Q: What does PBEsol give for Si2GeC (Pm) (remark: doubtful: it includes the strain energy of another functional's geometry)?
A: The mixing energy relative to SiGe and SiC in the Pm structure is 51.80 meV atom⁻¹.

Task: estimate the PET-OMat-S (machine-learned potential) result for Si6GeC5 (No. 6).
Answer: mixing energy relative to SiGe and SiC in the Pm structure -41.18 meV atom⁻¹